Calculated properties

the elementary step cyclo[CH(O)CH2CHCHCHCH]* → cyclo[CCHCH2CH(O)CHCH]* + H* on the Ru(10-15) surface was studied in harmonic transition-state theory on rev-vdW-DF2 (remark: this method missed its lab check on barriers), where its log10 of the forward rate constant in s⁻¹ (200 °C) equals 6.2, its log10 of the forward rate constant in s⁻¹ (300 °C) equals 7.5, its log10 of the forward rate constant in s⁻¹ (400 °C) equals 8.4 and its log10 of the backward rate constant in s⁻¹ (300 °C, per site at unit coverages) equals 6.8.

Ti-alloyed polar Pca2₁ Hf0.5Zr0.5O2 with Ti on 12.5% of cation sites ((001) layer strained biaxially by 0%, random alloy modelled by a single Hf14Zr14Ti4O64 SQS, no domain walls, long axis as 1 and polarization direction as 3, fluorite taken as the nonpolar reference) was studied in DFT (LDA) (remark: not checked against measurements), where its elastic constant C44 equals 86 GPa, its elastic constant C55 equals 89 GPa and its elastic constant C66 equals 132 GPa.

Within scalar-relativistic ωB97M-V, a neutral Rb atom interacting with a neutral Tc atom in vacuum (lowest-energy state found, separate α and β spatial orbitals) (remark: unlike r2SCAN's) is found to have a net number of unpaired spins (0.3 Å apart) of 2, a net number of unpaired spins (1.6 Å apart) of 2, a net number of unpaired spins (1.8 Å apart) of 2 and a net number of unpaired spins (2.2 Å apart) of 2.

An O atom (bonded to 1 Ga at 1.78 Å and 2 Zn at 1.95 to 1.96 Å; 4.0 Å from the defect's centre; 1.3 Å into the amorphous InGaZnO4 from the interface) at an O vacancy with added N (charge +2; spin moment 1 μB; 2.6 Å into the amorphous InGaZnO4 from the interface) in a stack of Al2O3 on InGaZnO4 (both amorphous) was studied in r2SCAN ΔSCF on HSE06 geometries (remark: atoms' shifts narrowly missed their lab check; one small model of the interface; the mean of any spin-split line; includes a wider rearrangement of the stack; atoms move off their sites), where its core-level O 1s binding-energy shift (relative to the mean line inside the amorphous InGaZnO4 without the defect) equals 0.76 eV.

Within DFT-PBEsol, Pt5AgSi in No. 123 (remark: not checked against measurements) is found to have a squared Drude plasma energy (along a) of 37.1 eV² and a squared Drude plasma energy (along c) of 31.7 eV².

The reaction ZrCl4 → ZrCl3* + Cl* at a full inhibitor layer of butanethiol (bound by BuSH → C4H9* + S* + ½ H2; 2.7 per nm²) on pristine W(110) (1.48 nm² surface unit cell) was studied in optB88-vdW//r2SCAN+rVV10 (remark: not checked against measurements; the inhibitors move aside, over an unknown barrier), where its reaction energy (from the separated reactants to the adsorbed products) equals -0.96 eV.

A Ga atom (bonded to 4 O at 1.81 to 1.92 Å) in a-InGaZnO4 cooled at a rate of 3 × 10¹² K/s (defect-free, melt-quenched sample 1) was studied in LAK on r2SCAN geometries (remark: such values missed their lab check; a learned potential made the glass; the sign means little, as η is near 1), where its quadrupole coupling C_Q of ⁷¹Ga equals 14.1 MHz.

Within a mean-field microkinetic model on RPBE//rev-vdW-DF2 (worse than guessing on published processes), thermal ALD of Ir on Ir(211) from Ir(MeCp)(cod), then N2H4 (doses: 10 Pa for 2 s then 100 Pa for 10 s, with 5 s purges, cod: 1,5-cyclooctadiene) (remark: this model missed its lab check; every site acts as a step edge in the model; the precursor already loosens a ligand as it lands; the model has no sink for the precursor's carbon, so any that stays limits growth) is found to have a lowest temperature of the ALD window (scanned from 50 to 400 °C) of 250 °C.

Within DD-r2SCAN, C on Al's site next to C on Al's site in alpha-Al2O3 in R-3c (in its lowest form at each charge) (remark: not checked against measurements) is found to have a relaxation volume (charge +3, Fermi level at the valence band top) of 4.6 Å³ and a relaxation volume (charge +3, Fermi level at the conduction band bottom) of 28.8 Å³.

Within ωB97X-D3(BJ), the gas-phase reaction MoCl5 + SiH(NH2)3 → MoHCl4 + SiCl(NH2)3 (second reactant: a molecular model of a hydride on nitride; surface modeled: silicon nitride) is found to have a reaction entropy at 298 K and 1 bar of 12.7 J/(mol K) and a zero-point contribution to the reaction enthalpy of -0.2 kJ/mol.

Al_i in 2H-WSe2 was studied in DD-RSH-CAM (remark: a lower state may be missing; this method missed its lab check), where its transition level above valence band (+2/+1) equals 0.31 eV and its transition level below conduction band (+2/+1) equals 1.20 eV.

Ta3B2 in No. 127 ((111) single crystal, in-plane transport perpendicular to [10-1], fully diffuse surface scattering (p = 0)) was studied in r2SCAN + a Boltzmann size-effect model (remark: not checked against measurements; its bulk resistivity comes from a calculation that missed its lab check), where its square-wire resistivity at 295 K (5 nm wide) equals 48.3 μΩ cm, its square-wire resistivity at 295 K (10 nm wide) equals 29.2 μΩ cm and its square-wire resistivity at 295 K (20 nm wide) equals 19.5 μΩ cm.

Within DFT-r2SCAN, a Si dangling bond (backed by two Si and one O) with P in place of the Si near the interface of Al2O3 on Si(001) (0.6 Å below the upper Al2O3/Si(001) interface (interface 1), in the Si) (remark: one site in one model; shallow levels aren't counted; the defect moves or rebonds away from this site) is found to have a stable charge with the Fermi level at the VBM of Si of 0.00 e and a stable charge with the Fermi level at the CBM of Si of -2 e.

Within DD-r2SCAN, the V_Si-V_Si complex in Si (minimum-energy configuration at every charge state) (remark: the spin is unsure) is found to have a lowest principal value of the elastic dipole (positive if it expands the crystal) (charge -1, Fermi level at the valence band top) of -27.7 eV, a middle principal value of the elastic dipole (positive if it expands the crystal) (charge -1, Fermi level at the valence band top) of -11.5 eV and a highest principal value of the elastic dipole (positive if it expands the crystal) (charge -1, Fermi level at the valence band top) of -7.6 eV.

Within r2SCAN+rVV10, the band of the Si-H stretch of SiH2 bonded to two O (2 modes per cell) at the reacting site after the step O-SiH3* + H2O → O-SiH2(OH)* + H2 (earlier: SiH3(NiPr2) binds at O-H and loses NiPr2 as HNiPr2) on alpha-cristobalite SiO2 (101) surface carrying 4.9 × 10¹⁴ single silanols/cm² (1.6 nm² supercell) (remark: such values missed their lab check in r2SCAN+rVV10; the product may have lower forms) is found to have a harmonic wavenumber of the band's lowest mode of 2241 cm-1 and a harmonic wavenumber of the band's highest mode of 2276 cm-1.

an α-In2Se3 homobilayer in the AbBcA BaCcB configuration with both tetrahedrally coordinated sides at the outer surfaces (+4% equibiaxial strain, bottom-up stacking notation, uppercase anions) was studied in HSE06 on r2SCAN+rVV10 geometries (remark: not checked against measurements), where its valence band maximum relative to the vacuum above (at 0.44 of the way from Γ to K) equals -5.539 eV, its share of the valence band maximum on layer 1 from the bottom equals 50 %, its share of the valence band maximum on layer 2 from the bottom equals 50 %, its conduction band minimum relative to the vacuum above (at Γ) equals -4.631 eV, its share of the conduction band minimum on layer 1 from the bottom equals 52 % and its share of the conduction band minimum on layer 2 from the bottom equals 48 %.

a neutral Mo atom interacting with a neutral Tc atom in vacuum (lowest-energy electronic solution found, head-on encounter, energy as ECM) was studied in scalar-relativistic ωB97M-V (remark: not checked against measurements), where its distance of closest approach (at 1000 eV) equals 0.675 Å and its distance of closest approach (at 3000 eV) equals 0.4783 Å.

Within DFT-HSE06, Ag substituting for Se in free-standing monolayer 2H-MoSe2 (remark: not checked against measurements) is found to have a formation energy when neutral (from fcc Ag and solid Se) of 3.06 eV.

A Ga atom (bonded to 4 As at 2.46 Å; 0.7 Å into the Al0.25Ga0.75As from the interface) in a stack of pseudomorphic Al0.25Ga0.75As on GaAs(001) was studied in r2SCAN ΔSCF on HSE06 geometries (remark: atoms' shifts narrowly missed their lab check; one small model of the interface; the alloy is an ordered stand-in; includes this model's interface dipole), where its core-level Ga 2p binding-energy shift (relative to the mean line inside the GaAs) equals 0.03 eV.

Within optB88-vdW//r2SCAN+rVV10, the reaction [C6H5S]* + HfCl4 → Cl* + [C6H5S]HfCl3 at a full inhibitor layer of benzenethiol (bound by PhSH + OH* → C6H5S* + H2O; 4.2 per nm²), less one molecule per cell, on a-HfO2 slab with 6.7 surface OH per nm² (1.19 nm² surface unit cell) (remark: not checked against measurements; in the adsorbed product the ligand only bridges to the surface; one patch of a glass that a learned potential made) is found to have a reaction energy (from the separated reactants to the adsorbed products) of -0.98 eV.

a neutral Si atom interacting with a neutral La atom in vacuum (lowest electronic state found, relative to the separated-atom limit) was studied in scalar-relativistic LDA (remark: not checked against measurements), where its interaction energy (1.2 Å apart) equals 66.49 eV, its interaction energy (1.3 Å apart) equals 43.82 eV, its interaction energy (1.4 Å apart) equals 28.05 eV, its interaction energy (1.5 Å apart) equals 17.15 eV, its interaction energy (1.6 Å apart) equals 9.839 eV and its interaction energy (1.8 Å apart) equals 1.720 eV.

Within transition-state theory on rev-vdW-DF2//r2SCAN+rVV10 (no better than guessing on published processes), the initial uptake of tetrakis(dimethylamido)hafnium after the inhibitor butanal (100 Pa; a full layer wherever it stays) on adsorbate-free W(110) paired with AlN(0001) bearing one NH2 or NH3 on each surface Al atom in a 3:1 ratio (precursor gas at 10 Pa) (remark: this method missed its lab check on sticking probabilities; first steps on ideal surfaces, not a film's selectivity; this approach missed its lab check on selectivity; uptake on AlN is rough; uptake on W(110) may be too high) is found to have a log10 of the uptake rate on W(110) over that on AlN (150 °C) of -8.3, a log10 of the uptake rate on W(110) over that on AlN (250 °C) of -7.2 and a log10 of the uptake rate on W(110) over that on AlN (350 °C) of -6.4.

Sc_Ga in β-Ga2O3 (charge state 0, at the Ga site coordinated by 6 O at 1.94–2.07 Å) was studied in DFT-r2SCAN, where its Bader charge of O (mean over 3 atoms 2.0 Å from the defect's centre) equals -1.31 e, its Bader charge of O (one atom 2.1 Å from the defect's centre) equals -1.33 e, its Bader charge of O (mean over 2 atoms 2.2 Å from the defect's centre) equals -1.33 e, its Bader charge of Ga (mean over 2 atoms 3.1 Å from the defect's centre) equals 2.00 e, its Bader charge of Ga (mean over 2 atoms 3.2 Å from the defect's centre) equals 2.00 e and its Bader charge of Ga (mean over 3 atoms 3.3 Å from the defect's centre) equals 1.91 e.

Within r2SCAN+rVV10, one Ti atom on free-standing nanoporous graphene with a pore made by removing one carbon hexagon, its 6 rim atoms replaced by O (adsorbed state, relaxed) (remark: this method missed its lab check) is found to have a distance from the sheet's mid-plane of 0.00 Å.